Simulation summary

According to optB88-vdW//rev-vdW-DF2, the decomposition of SiCl₄* to SiCl₃* + Cl* on the Ni/Si termination of NiSi(111) in the presence of preadsorbed nickel (7.8 atoms/nm²) (A = 1.16 nm²) (remark: the same calculation in rev-vdW-DF2 missed its lab check on clean surfaces' barriers; DFT didn't follow the whole path) has an activation energy from the adsorbed reactant of 0.14 eV and a TS energy vs. gas-phase reactant of -0.79 eV.
According to r²SCAN molecular dynamics, one impact of a neutral 25 eV Kr atom on rearranged form of amorphous SiO2 with F (incident along the normal, aimed at a point 0.1 Å from the highest Si atom, on a line that passes 0.89 Å from F 0.8 Å above the top and 0.10 Å from Si 0.4 Å below the top, slab at 0 K, depths below the host's highest atom, negative above it) (remark: one trajectory, not a mean; a learned potential made the glass) has a projectile depth at 57.6 fs of -0.88 angstrom, a projectile depth at 97.9 fs of -0.75 angstrom, a projectile depth at 139.5 fs of -0.92 angstrom, a projectile depth at 179.7 fs of -1.23 angstrom, a projectile depth at 263.7 fs of -1.98 angstrom and a projectile depth at 305.7 fs of -2.37 angstrom.